Computed values

Hg2TiSe2S2 (Fmm2) by DFT-PBEsol -> Hill shear modulus 10.59 GPa, Hill-averaged Young's modulus 27.93 GPa, Poisson's ratio (Hill) 0.318, speed of sound (longitudinal, polycrystalline) 2.558 km/s, aggregate shear-wave velocity VS 1.321 km/s